[PET-OMat-S (machine-learned potential)] Pt3RuZr4Ge4 [Pm]: volume = 17.3 Å³ per atom